Computed values

compound & symmetry & system & method & calculated band gap [eV] \\
\hline
Ga4P3Sb & Cm & (010) face, d_slab = 4.0 Å & HISS+SOC & 2.56 \\
Be6NiZn & R-3m & - & HSE12 & 0.00 \\
Cu2Se4SnTl2 & Fmm2 & (110) face, d_slab = 12.0 Å & DFT-HSE06 & 1.36 \\
Ti4Pt5Zn & P4/mmm & - & DFT-r2SCAN & 0.00 \\
CoFe2MnPt2 & P4mm & (110) face, d_slab = 5.6 Å & rMS-RPBEl & 0.00 \\
Au2Pd6Zr & C2/m & (100) face, d_slab = 12.6 Å & DFT-HSE06 & 0.00 \\
AsIn2S6SbSe2 & P1 & - & SCAN0 & 3.70 \\
YAgS2 & P-421m & - & rSCAN & 1.62 \\